First-principles data

MgRh2Bi4 [R-3m, no. 166] by MACE-MPA-0 (machine-learned potential) (remark: without LO-TO splitting) → top zone-centre optical mode 215 cm-1
RuNbO4 [I41md] by SevenNet-l3i5 (machine-learned potential) (remark: without LO-TO splitting) → top zone-centre optical mode 742 cm-1
VIr2 [I4_1/amd, no. 141] by PET-OMat-S (machine-learned potential) (remark: without LO-TO splitting) → top zone-centre optical mode 277 cm-1
Ni7Zn3 [C2/m, no. 12] by DFT-PBEsol (remark: without LO-TO splitting) → top zone-centre optical mode 288 cm-1
Sr6Sb3O2 [I4/mmm, no. 139] by MACE-MPA-0 (machine-learned potential) (remark: without LO-TO splitting) → top zone-centre optical mode 349 cm-1
Y2Sc2CSb2 [I4/mmm, no. 139] by DFT-PBEsol (remark: without LO-TO splitting) → top zone-centre optical mode 506 cm-1
SbAt3 [R-3] by rVV10 (remark: without LO-TO splitting) → top zone-centre optical mode 136 cm-1
WRhPt3Ni [Cmcm, no. 63] by PET-OMat-S (machine-learned potential) (remark: without LO-TO splitting) → top zone-centre optical mode 210 cm-1